First-principles data

Formula & System & Functional & Remark & Optical permittivity perpendicular to c & Optical permittivity along c \\
\hline
AlN (wurtzite), Dy content 8.33% of cation sites & 0 GPa, Al$_{44}$Dy$_4$N$_{48}$ quasirandom supercell, single configuration & HSE06 hybrid DFT & the same calculation in r2SCAN+rVV10 missed its lab check & 4.38 & 4.54 \\
wurtzite Zn0.67Mg0.33O with Li on 8.33% of the cation sites and compensating vacancies on 4.17% of the O sites & stress-free, one quasi-random Zn28Mg16Li4O46 cell & HSE06 hybrid DFT & the same calculation in r2SCAN+rVV10 missed its lab check & 3.19 & 3.25 \\
wurtzite Al0.67Sc0.33N with Ca on 8.33% of the cation sites and O on 8.33% of the anion sites & stress-free, one quasi-random Al28Sc16Ca4N44O4 cell & DFT (PBEsol) & the same calculation in r2SCAN+rVV10 missed its lab check & 5.38 & 5.58 \\
wurtzite AlN alloyed with Zn and Ti at 16.7% and 16.7% of the cation sites, respectively & film orientation (0001), -3% biaxial strain, Al$_{32}$Zn$_8$Ti$_8$N$_{48}$ simulation cell, one quasi-random structure & DFT (PBEsol) & the same calculation in r2SCAN+rVV10 missed its lab check & 5.81 & 6.17 \\
AlN (wurtzite), Lu content 33.3% of cation sites & film orientation (0001), -1% biaxial strain, Al$_{32}$Lu$_{16}$N$_{48}$ simulation cell, one quasi-random structure & DFT (PBEsol) & the same calculation in r2SCAN+rVV10 missed its lab check & 5.48 & 5.68 \\
wurtzite AlN alloyed with Ca and Hf at 8.33% and 8.33% of the cation sites, respectively & 0 GPa, Al$_{40}$Ca$_4$Hf$_4$N$_{48}$ quasirandom supercell, single configuration & DFT-LDA & the same calculation in r2SCAN+rVV10 missed its lab check & 4.94 & 5.21 \\
Al$_{0.75}$Sc$_{0.25}$N (wurtzite), La content 4.17% of cation sites & 0 GPa, Al$_{34}$Sc$_{12}$La$_2$N$_{48}$ quasirandom supercell, single configuration & DFT-LDA & the same calculation in r2SCAN+rVV10 missed its lab check & 5.45 & 5.63 \\
wurtzite GaN alloyed with Zn and Ti at 4.17% and 4.17% of the cation sites, respectively & 0 GPa, Ga$_{44}$Zn$_2$Ti$_2$N$_{48}$ quasirandom supercell, single configuration & DFT (PBEsol) & the same calculation in r2SCAN+rVV10 missed its lab check & 6.03 & 6.28 \\